{"compound": "monoclinic CaHfSiO5", "space_group": "C2/c, monoclinic", "method": "MACE-MPA-0 (machine-learned potential)", "formation energy per atom [eV per atom]": -3.39}